Calculated properties

We ran HISS on the H-decorated V_N near the interface between Si3N4 and the polar Al0.25Ga0.75N surfaces (1.2 Å into the amorphous Si3N4 from interface 1, the metal face, (0001), of Al0.25Ga0.75N against Si3N4) (remark: one site in one model; the passivant doesn't stay bonded at the defect; its depth differs with its charge; not checked against measurements) and found that its hydrogen binding energy (positive when bound, relative to the free atom) for a charge-conserving reaction at q = +3 is 2.94 eV, its hydrogen binding energy (positive when bound, relative to the free atom) for a charge-conserving reaction at q = +2 is 3.90 eV, its hydrogen binding energy referenced to the free atom (Fermi energy at the Al0.25Ga0.75N valence-band maximum, positive if favourable) is 4.16 eV and its Eb vs. free H atom (EF = Ev + Eg/2 in Al0.25Ga0.75N, > 0 if bound) is 2.70 eV.
When the surface reaction MoBr2(a) → MoBr(a) + Br(a) on the Si termination of hexagonal MoSi2(10-11) is calculated with harmonic transition-state theory on r2SCAN+rVV10//rev-vdW-DF2 (remark: the same calculation in rev-vdW-DF2 missed its lab check on barriers; the surface itself rearranges), the log10 of the reverse rate coefficient in s⁻¹ per surface site at 300 °C, for unit coverages of the reacting species is 5.7.
When substitutional rhenium on the tantalum site (Re_Ta) in ferroelectric LiTaO3 (space group R3c, No. 161) is calculated with r²SCAN, the QTAIM charge of the Re atom with the defect in the +2 charge state is 3.15 e, the QTAIM charge of the Re atom with the defect in the +1 charge state is 2.91 e, the QTAIM charge of the Re atom with the defect in the 0 charge state is 2.63 e, the QTAIM charge of the Re atom with the defect in the -1 charge state is 2.34 e, the QTAIM charge of the Re atom with the defect in the -2 charge state is 2.13 e and the QTAIM charge of the Re atom with the defect in the -4 charge state is 1.83 e.
When Mg_4 on clean Si(100)-p(2×2) with buckled dimers (lowest heaped or upright form) is calculated with r2SCAN+rVV10 (remark: may include a change of the surface itself; an atom lies within the surface), the shortest Mg-Mg internuclear distance in the cluster is 2.88 Å, the nearest-neighbour distance to surface Si is 2.68 Å, the total Bader charge of the cluster is 3.50 e, the μ_spin(cluster), Hirshfeld is 0.0 μ_B and the adhesion energy relative to the free cluster frozen in its supported geometry (positive = bound) is 5.46 eV.
We ran r2SCAN+rVV10 on rescaled rev-vdW-DF2 geometries on O in a subsurface interstitial site of stepped Ru(10-15) (the most weakly bound atom of an adsorbed layer of 14.8 O atoms/nm² (15 per cell), with the others left on the surface, most stable site up to 2.15 Å deep) (remark: the same calculation in rev-vdW-DF2 missed its lab check on pure metals) and found that its relative energy vs. surface O is 1.66 eV.
We ran HSE06 on substitutional magnesium on the silicon site neighboring substitutional boron on the silicon site (Mg_Si–B_Si) in beta-Si3N4 (space group P63/m, No. 176) (in its lowest form at each charge) (remark: the supercell may bias an open shell's anisotropy; not checked against measurements) and found that its ΔE_form at ε_vol = -1.5% (hydrostatic), q = -2, EF at VBM is 70 meV, its ΔE_form at ε_vol = +1.5% (hydrostatic), q = -2, EF at VBM is -80 meV, its strain-induced shift in formation energy under -2% in-plane biaxial strain on (001), q = -2, EF = E_VBM is 78 meV, its strain-induced shift in formation energy under +2% in-plane biaxial strain on (001), q = -2, EF = E_VBM is -220 meV, its change in defect formation energy at -1% strain under uniaxial stress along [100] for charge state -2, most favorable orientation, Fermi level at the VBM is -35 meV and its change in defect formation energy at +1% strain under uniaxial stress along [100] for charge state -2, most favorable orientation, Fermi level at the VBM is -78 meV.
When the ligand transfer F* + BCl3 → Cl* + BFCl2, which hands Cl to a top La atom (originally bonded to 9 F; already with 1 Cl in place of as many F) on LaF3(0001) (1.33 nm² cell) is calculated with r2SCAN+rVV10, the zero-point energy change upon adsorption prior to reaction is 0.03 eV.
We ran r2SCAN+rVV10 on an intact Ga–O bond close to the SiO2/polar-face GaN interface (0.0 Å into the GaN from interface 1, the Ga face, (0001), of GaN against SiO2, total charge 0, reaction: Ga-O + H2O → Ga-OH + H-O) (remark: one path at one site in one model; the end is hardly a minimum; not checked against measurements) and found that its relative energy of the final state (zero: separated neutral site and H2O gas molecule) is -1.58 eV.
We ran DLPNO-CCSD(T)/CBS//B3LYP-D4 plus ωB97M-V/SMD solvation with no outer waters on the conversion of [Ag(CH2N5)(H2O)] to [Ag(CH2N5)2]⁻ in water by uptake of one CH2N5⁻ anion and loss of H2O (ligand, in any protonation state: 5-aminotetrazolate) (remark: the same calculation in ωB97M-V/SMD missed its lab check; the method's mean absolute error on like measurements is 9.5 log units) and found that its common logarithm of the equilibrium binding constant at 25 °C is 7.1.
We ran LAK on r2SCAN geometries on a Ga atom (bonded to 5 O at 1.82 to 1.99 Å) in glassy Ga2O3 (defect-free, quenched sample 5) (remark: such values missed their lab check; a learned potential made the glass) and found that its C_Q(⁷¹Ga) is 6.8 MHz.
We ran LDA on r2SCAN+rVV10 geometries on a wurtzite Al0.67Sc0.33N(0001) capacitor with short-circuited Pt(111) electrodes (8 cation planes thick, ordered alloy with zigzag chains of the rarer cation, fcc Pt strained to fit the film, abrupt single-domain model, with Ru in place of the metal of the electrode's first plane at its top interface, polarized away from the top interface) (remark: not checked against measurements; an electrode reconstructed) and found that its change of the top interface's conduction-band barrier relative to the unmodified interface is -0.23 eV.
We ran PBE0-D3(BJ)/SMD//B3LYP-D4 on the aqueous cleavage of the Hf-O bond of HfF3-OHf(OH)3 (a cluster model of HfO2) by H2O2 (keeping its O-O bond) (3 further explicit waters, etchant at 1 mol/L, an alternative to the lowest path found, a path on which the metal first binds the new group) (remark: this method missed its lab check; the metal has fewer neighbors than in many solids, so may react far more easily than its film; the metal may hold too few waters; ωB97M-V's barriers on metals are below measured ones; forms with a further bridge, which can be much lower, were left out) and found that its ΔG‡(25 °C, largest rise from reactants or any earlier minimum) is 55.9 kJ/mol.
When an ordered monolayer of the sulfonic acid C6H6O3S (R-SO3H → RSO3* + H*, R = phenyl, H* on a surface anion) on adsorbate-free monoclinic ZrO2(001) surface is calculated with optB88-vdW on rev-vdW-DF2 geometries (remark: this kind of calculation missed its lab check; at one density or more, includes a rearrangement of the surface), the optimal packing density in terms of energy per molecule, comparing 2.48 and 3.73 is 2.48 molecules/nm².
When the recoil ejection of W from the surface of clean W(110) surface after addition of 4.7 Cl/nm² (kick along the outward normal to the W atom, which has 10 W-W and 2 W-Cl bonds to the surface and lies 1.83 Å below the highest atom, 0.85 nm² cell at 0 K, one trajectory after a recoil of 13.31 eV) is calculated with r2SCAN molecular dynamics, the potential energy gain after 15.08 fs is 1.67 eV, the potential energy gain after 31.74 fs is 3.75 eV, the potential energy gain after 47.96 fs is 4.65 eV, the potential energy gain after 70.16 fs is 7.09 eV, the potential energy gain after 95.94 fs is 9.21 eV and the potential energy gain after 122.73 fs is 9.93 eV.
We ran HISS on O vacancy in amorphous In–Ga–O with a cation ratio In:Ga of 2:1 (remark: a learned potential made the glass; not checked against measurements; some of its traps are shallow in r2SCAN, and may ionise in a larger cell; leaves out sites that trap nothing; at some sites another trap is over 1 eV lower) and found that its transition energy E(+2/0), standard deviation over sites is 0.42 eV and its SD of the (+2/0) CTL over sites, with any downhill hop taken in both charge states is 0.37 eV.
When substitutional scandium on the gallium site neighboring substitutional lithium on the gallium site (Sc_Ga–Li_Ga) in GaN (charge -1, spin 1/2, about C1 symmetry, nucleus: Sc with 4 N at 1.99 to 2.11 Å, part of the defect, 4.65 Å from the atom with the most spin) is calculated with PBEsol on HSE06 geometries, the integrated spin magnetization in the atom's Voronoi volume is 0.006 electrons.
When a single W adatom on Cu(111) with Sn in a quarter of its top layer is calculated with transition-state theory on r2SCAN+rVV10 (remark: not checked against measurements; the adatom is metastable, as it's lower once it enters or rearranges the surface; functionals disagree on its spin; the added element's arrangement is assumed), the hop frequency per pathway in the easiest direction at 25 °C is 11000 s⁻¹, the hop frequency per pathway in the easiest direction at 100 °C is 510000 s⁻¹, the hop frequency per pathway in the easiest direction at 250 °C is 4.1e+07 s⁻¹ and the hop frequency per pathway in the easiest direction at 400 °C is 4.7e+08 s⁻¹.
We ran ωB97M-V//ωB97X-D3(BJ) on the product complex of the gas-phase ligand exchange NbI5 + Al(C2H5)3 → Nb(C2H5)I4 + Al(C2H5)2I (singlet) (remark: not checked against measurements) and found that its enthalpy change from the free reactants at 298 K is -129.3 kJ/mol.
We ran HSE06 on r2SCAN geometries on an O atom (bonded to 1 Ga and 3 Zn; 3.20 Å from the defect) at an O vacancy (charge 0; the missing O was bonded to 1 Ga and 3 Zn; nearest metals Ga at 1.4 Å, Zn at 1.6 Å, Zn at 2.2 Å, Zn at 2.3 Å and Zn at 3.2 Å) in amorphous gallium zinc oxide with an atomic Ga:Zn ratio of 1:2 (remark: such values missed their lab check; a learned potential made the glass; the sign means little, as η is near 1) and found that its ¹⁷O quadrupole coupling constant (C_Q) is -2.41 MHz.
When a surface O atom (bonded to Ti, and to Ti of the adsorbate; 0.4 Å above the adsorbate-free surface's top heavy atom) beside the adsorbed product of the step O-H* + TiCl4 → O-TiCl3* + HCl on hydroxylated anatase TiO2(001), with 4.7 terminal OH per nm² (coverage 0.78 per nm²) is calculated with r2SCAN+rVV10 (remark: the real surface's full reconstruction is left out; the product may have lower forms), the internuclear distance of the oxygen-titanium bond is 1.86 Å and the surface–adsorbate O–Ti bond length is 1.79 Å.
We ran r2SCAN on rescaled RPBE geometries on P_i migration in Co (space group Fm-3m, No. 225) (ferromagnetic) (remark: not checked against measurements; this functional tends to overestimate metals' moments) and found that its activation barrier for 3D migration neglecting zero-point vibrational energy is 0.86 eV and its ZPE-corrected 3D migration barrier (ZPE from RPBE) is 0.83 eV.
We ran DD-PBE0 on r2SCAN geometries on an excess Sn atom dissolved in porous OSG (SiCOH) at two methyl groups per three Si (charge 0, mean over cells) (remark: not checked against measurements; the glass is a bond-switching model) and found that its barrier to diffuse 10 Å from its lowest-energy site is 2.31 eV.
We ran r²SCAN on an H atom (neighbours In at 2.05 Å (which has 4 O), In at 2.08 Å (5 O), In at 2.44 Å (5 O); nearest O at 2.56 and 2.65 Å) at interstitial H (charge -1; as H on metal; nearest metals In at 2.0 Å, In at 2.1 Å, In at 2.4 Å, In at 2.8 Å and In at 3.3 Å) in amorphous In2O3 (remark: such values missed their lab check, which had only other elements; a learned potential made the glass; usually not the lowest form at this charge) and found that its quadrupolar coupling C_Q(²H) is -0.023 MHz and its quadrupolar asymmetry parameter ηQ is 0.58.
When an O atom (bonded to 4 In; to 3 In without the defect; 3.73 Å from the defect) at interstitial H (charge -1; as H on metal; nearest metals In at 1.8 Å, In at 1.9 Å, Zn at 2.6 Å, In at 3.2 Å and Zn at 3.5 Å) in amorphous indium zinc oxide with an atomic In:Zn ratio of 2:1 is calculated with LAK on r2SCAN geometries (remark: such values missed their lab check; a learned potential made the glass; usually not the lowest form at this charge), the ¹⁷O quadrupole coupling constant (C_Q) is 2.67 MHz.
When the reaction Se-Se + HCl → Se-Cl + H-Se of one molecule with one Se-Se bond in amorphous GeSe2 (at one 2.44 Å bond picked as typical, with the attacked Se bonded to 1 Ge and 1 Se, and the leaving Se to 1 Ge and 1 Se at an angle of 93° to the bond) is calculated with transition-state theory on r2SCAN+rVV10 (remark: not checked against measurements; a learned potential made the glass; other bonds change too; may be several orders of magnitude too high; the gap nearly closes, so one determinant may be unreliable; no tunnelling or back reaction), the decadic logarithm of the rate coefficient in s⁻¹ for a molecule in the site neighbouring the bond at 25 °C is -22.6 and the decadic logarithm of the rate in s⁻¹, normalised per bond, with the dissolved molecules in equilibrium with 1 bar of gas at 25 °C is -22.7.
When oxygen vacancy with incorporated hydrogen near the interface between amorphous SiO2 and the amorphous InGaZnO4 beneath it (5.6 Å into the amorphous SiO2 from interface 2) is calculated with r²SCAN (remark: one site in one model; not checked against measurements), the energy to release H to an interstitial site 4.1 Å into amorphous SiO2, Fermi level at the CBM of amorphous InGaZnO4 is 0.08 eV.
We ran HSE06 (relaxed in HSE06) on an O vacancy holding one H in amorphous Sn-Zn oxide (Sn:Zn = 1:2) (remark: a learned potential made the glass; not checked against measurements; leaves out levels buried in the valence band; some of its traps are shallow in r2SCAN, and may ionise in a larger cell) and found that its site-to-site standard deviation of the filled Kohn-Sham defect level, q = -1 is 0.50 eV.
When the etch step (*O)3Si(OH) + HCl(g) → (*O)3SiCl + H2O(g) (HCl replacing OH) on a-SiO2 with 2.1 OSiMe3/nm² and 2.1 OH/nm² (at the Si that starts bonded to O at 1.60, O at 1.61, O at 1.62 and O at 1.65 Å, whose 1.62 Å bond breaks, 1.45 nm² cell) is calculated with HSE06-D3(BJ)//r2SCAN+rVV10 with a ωB97M-V cluster correction (remark: not checked against measurements; one patch of a glass that a learned potential made; one site of one small amorphous model), the binding energy of the reactant to the surface (negative if bound) is -0.24 eV, the overall reaction energy (isolated reactants to isolated products) is 0.35 eV, the ΔE (separated reactants → adsorbed products) is 0.44 eV and the E_des of the gaseous product is -0.10 eV.
We ran GGA-PBEsol on tetragonal HfO2:Y,V (P42/nmc, 3.12% Y and 3.12% V relative to all cations) (stress-free, one quasi-random Hf30YVO64 cell) (remark: not checked against measurements; the tetragonal cell is distorted, and is tetragonal only on average) and found that its computed band-gap energy (counting any defect levels) is 2.37 eV.
We ran optB88-vdW//rev-vdW-DF2 on the reaction SiClCH2CHCH2* → SiCH2CHCH2* + Cl* on Co/Si-terminated CoSi2(110) (remark: not checked against measurements; the surface itself rearranges) and found that its reaction energy relative to isolated adsorbed species, without coadsorbate interactions is 0.50 eV.
When a shorted capacitor of polar (Pca21) Hf0.5Zr0.5O2 (001) between W(110) electrodes (8 cation planes thick, ordered alloy, bcc W strained to fit the film, abrupt single-domain model, polarization counted from cubic fluorite, with Pt in place of the metal of the electrode's first plane at its top interface) is calculated with LDA on r2SCAN+rVV10 geometries (remark: not checked against measurements; an electrode reconstructed), the interface-averaged electron Schottky barrier in the up-polarized state minus that in the down-polarized state is 0.26 eV and the energy difference between polarization states (up minus down) is -1.15 J/m^2.
When W on In's site next to a vacancy of In in InGaZnO4 (space group P2/m) (Ga and Zn ordered in rows, charge -1, spin 1/2, on the In site with 6 O at a mean 2.19 Å and the In site with 6 O at a mean 2.19 Å, about C1 symmetry, nucleus: O with 1 W at 2.03 Å, 1 Zn at 2.03 Å and 2 In at 2.21 to 2.22 Å, 2.03 Å from the atom with the most spin) is calculated with HSE06 (remark: sensitive to the k-mesh), the smallest-magnitude principal value of the ¹⁷O hyperfine tensor is -0.72 MHz, the intermediate-magnitude principal value of the ¹⁷O hyperfine tensor is -0.98 MHz, the ¹⁷O principal hyperfine coupling constant (largest in magnitude) is -13.6 MHz and the core contribution to the ¹⁷O Fermi contact term is 1.27 MHz.